Simulation summary

- quartz (silica) in No. 154, C–Zr complex (C_{Si}–Zr_{Si}), ground-state structure at each charge state q: r²SCAN (remark: the supercell may bias an open shell's anisotropy; not checked against measurements) linear strain dependence of the formation energy under in-plane biaxial tension on (001), defect charge +1, Fermi level pinned at the valence band edge -95 meV/%, dE_f/dε for uniaxial stress ∥ [100] (ε > 0 in tension, q = +1, E_F = E_VBM, min. over orientations) -55 meV/%, upper limit over orientations of the formation energy vs. tensile strain slope, uniaxial stress along [100], charge +1, Fermi energy at the valence band edge -21 meV/%
- amorphous oxide with a metal composition of In:Ga:Zn = 5:1:3, O atom (bonded to 3 In and 1 Zn; 2.96 Å from the defect) (the higher in coupling of 2 such) at an O vacancy with one H 3.8 Å away (charge -1; as H on metal; the missing O was bonded to 1 Ga and 2 Zn; the metals nearest to the vacant site are In at 1.6 Å, In at 1.8 Å, Zn at 1.9 Å, Zn at 3.5 Å and In at 3.6 Å): LAK on r²SCAN geometries (remark: such values missed their lab check; a learned potential made the glass; it may ionize in a larger cell; metals trap two of the electrons, and in HSE06 such forms are almost never as stable as charge +1) ¹⁷O NMR quadrupolar coupling parameter C_Q 2.54 MHz